Benchmark for face-centered tetragonal In

C66. Calculations give 6.8 GPa with MS2, 6.5 GPa with vdW-DF-cx, 5.9 GPa with r²SCAN, 6.8 GPa with revTPSS, 5.2 GPa with optB86b-vdW, 1.9 GPa with vdW-DF2, 7.2 GPa with LDA, 6.6 GPa with AM05, 6.7 GPa with PBEsol, 3.1 GPa with PBE, 3.7 GPa with optB88-vdW, 5 GPa with vdW-DF3-opt2, 9.3 GPa with SCAN and 2.8 GPa with RPBE. Experiment gives 12.2 GPa (tetragonal, single crystal, 300 K, adiabatic) and 12.1 GPa (tetragonal, single crystal).

C11. Calculations give 41.13 GPa with PBE, 49.43 GPa with PBEsol, 52.57 GPa with LDA, 41.1 GPa with PET-MAD-S 1.6 (machine-learned potential), 31 GPa with vdW-DF2, 73.7 GPa with revTPSS, 48.83 GPa with PBE+D3(BJ), 36.82 GPa with PET-OMAD-S (machine-learned potential), 44.51 GPa with r²SCAN, 32.97 GPa with SevenNet-l3i5 (machine-learned potential), 33.46 GPa with optB88-vdW, 43.09 GPa with WC, 27.02 GPa with RPBE and 41.2 GPa with revPBE. Experiment gives 45.1 GPa (tetragonal, In type), 44.5 GPa (single crystal, 293 K) and 45.35 GPa (bct, single crystal, 300 K).